Formula & Case & Method & Remark & Result \\
\hline
freestanding ZrO$_{2}$ membrane with ($\bar{1}$01) faces and 8 cation layers, derived from the monoclinic P21/c polymorph & with 3 NH3 taken up on each face per 35 Å² cell & one-shot HSE06 on r²SCAN+rVV10 orbitals and geometries & not checked against measurements; some molecules are loosely bound and turn easily; sensitive to the arrangement of H; the k-mesh can miss a band edge & surface ionization potential on the side where the vacuum level lies higher 5.44 eV; ionisation potential referenced to the lower of the two faces' vacuum levels 4.96 eV \\
unsupported 8-cation-layer HfO$_{2}$ (112) slab cleaved from the tetragonal P42/nmc phase & indexed on a 3.6 × 3.6 × 5.2 Å cell, at -3% biaxial strain, bare & one-shot HSE06 on r²SCAN+rVV10 orbitals and geometries & not checked against measurements; it may have no barrier to the lower form; only metastable; the k-mesh can miss a band edge & E$_{vac}$ − E$_{VBM}$ averaged over both surfaces 6.75 eV; electron affinity averaged over both surfaces 1.85 eV; calculated electronic band gap (counting any surface states) 4.90 eV \\